First-principles data

crystal & symmetry & system & method & remark & result & experimental value \\
\hline
CsRbCd2F6 & Fm-3m, No. 225 & uniaxial [111] strain of -2% & GGA-PBE & - & computed VBM–CBM gap 3.20 eV & - \\
Pt3Ni5Si8 & Cm, No. 8 & - & DFT-LDA & - & near-Fermi-level density of states (DOS, window half-width ≈ 0.4 eV) 0.306 states/eV per atom & - \\
Sc2InAlO6 & P-6m2, No. 187 & with the lattice vectors of Sc2YAlO6 & r2SCAN meta-GGA & - & average nearest-neighbor distance 2.026 Å; average nearest-neighbor distance at the 3-coordinate In site 2.004 Å & - \\
beta-Ga2O3 & C2/m, No. 12 & +4.5% [100] uniaxial strain, lateral dimensions fixed & GGA-PBEsol & - & average nearest-neighbor distance 1.884 Å; shortest Ga–neighbor distance in the first coordination shell 1.855 Å; distance from Ga to its farthest first-shell neighbor 2.099 Å & - \\
RuNiSi2 & P21, No. 4 & (001) in-plane biaxial strain of -1% & GGA-PBEsol & - & distance from Ni to its farthest first-shell neighbor 2.854 Å; strain perpendicular to the (001) plane 0.951 % & - \\
ScInTe3 & P3m1, No. 156 & - & SCAN & - & computed VBM–CBM gap 0.52 eV & - \\
TbCd2Ga & Fm-3m & - & MACE-MPA-0 (machine-learned potential) & - & ΔHf -0.20 eV per atom & - \\
Ti2GaAl & Pmm2, No. 25 & uniaxial [100] strain of -1.5% & DFT-LDA & - & near-Fermi-level density of states (DOS, window half-width ≈ 0.4 eV) 0.786 states/eV per atom; strain energy 2.302 meV per atom; uniaxial normal stress (compression negative) -2.975 GPa & - \\
BeAl & P-6m2 & at 16 GPa & rev-vdW-DF2 & - & volume per atom 11.2 Å^3/atom & - \\
Sn3SiO8 & P3m1, No. 156 & - & GGA-PBE & - & ρ 2.747 g/cm3; average nearest-neighbor distance 1.795 Å; cell parameter a 5.989 Å; cell parameter along the c axis 9.971 Å; average nearest-neighbor distance at the 4-coordinate Sn site 1.917 Å & - \\
Mg3Sb2P4 & P-43m, No. 215 & - & MACE-MPA-0 (machine-learned potential) & without LO-TO splitting & highest phonon wavenumber at q = 0 (without LO–TO splitting) 253 1/cm & - \\
Ga2PSb & R3m, No. 160 & at a pressure of 8 GPa & MACE-MPA-0 (machine-learned potential) & - & volume per atom 22.6 Å^3/atom & - \\
MgZn4O5 & Cm, No. 8 & (100) in-plane biaxial strain of -1.2% & DFT-LDA & doubtful: the differences between the cells may be largely numerical noise or rounding & harmonic average of the effective mass of holes over crystal directions 0.545 m_e & - \\
rock-salt YbSe & Fm-3m, No. 225 & (001) in-plane biaxial strain of +3% & HSE06 hybrid DFT & 4f levels left out & computed VBM–CBM gap 2.75 eV & unstrained YbSe (Fm-3m): optical gap = 1.5 eV (optical absorption) \\
Zr2N & P42/mnm & +2.4% uniaxial strain along [001] & r2SCAN meta-GGA & - & cell parameter a 5.386 Å; cell parameter along the c axis 3.383 Å; ρ 6.647 g/cm3; average nearest-neighbor distance 2.255 Å; shortest N–neighbor distance in the first coordination shell 2.255 Å; distance from N to its farthest first-shell neighbor 2.297 Å & - \\
CdZn & P-6m2, No. 187 & - & GGA-PBE & - & volume per atom 18.8 Å^3/atom & - \\
Zn4SSeTe2 & R3m & - & GGA-PBEsol & - & CBM effective mass 0.09 m_e & - \\
CdInAlO4 & R3m, No. 160 & (0001) in-plane biaxial strain of +1.5% & DFT-LDA & - & strain energy 3.818 meV per atom; half-trace of the in-plane stress tensor (compression negative) 3.290 GPa & - \\
Ge3Si3N8 & C2, No. 5 & - & GGA-PBE & doubtful: it includes the strain energy of another functional's geometry & ΔHf -0.41 eV per atom & - \\
YAlO3 & P3m1, No. 156 & - & GGA-PBEsol & - & harmonic average of the effective mass of holes over crystal directions 1.285 m_e; Hill shear modulus 37.03 GPa; Hill Young's modulus EH 98.89 GPa; elastic stiffness constant C11 265.4 GPa; elastic stiffness constant C12 131.4 GPa & - \\
Ta & Im-3m & - & LDA (VWN)+SOC & - & near-Fermi-level density of states (DOS, window half-width ≈ 0.2 eV) 1.379 states/eV per atom; ⟨vF⟩ 5.916 10⁵ m/s & - \\
CaZnNI & R3m, No. 160 & - & SevenNet-0 (machine-learned potential) & - & volume per atom 21.1 Å^3/atom & - \\
VSnSe4 & - & atomically thin sheet & GGA-PBEsol & doubtful & net magnetic moment μ 0.11 μ_B/atom & - \\
In3As2Sb & I-4m2 & - & SevenNet-l3i5 (machine-learned potential) & - & ΔHf -0.19 eV per atom & - \\